DFT results

compound; space group; case; method; result
(001)-oriented TiV surface; P4/nmm, No. 129; 12.9 Å film; DFT (r2SCAN); "mean distance to the closest neighbouring atom 2.611 Å; film thickness measured between the outermost atomic centers 10.93 Å; separation of the closest pair of atoms 2.553 Å"
In6GaP6Sb; Cm; neutral Ga-on-In antisite (site 2 of 6), 42-atom cell, from the pure elements; PET-OMAD-S (machine-learned potential); E_f -0.2 eV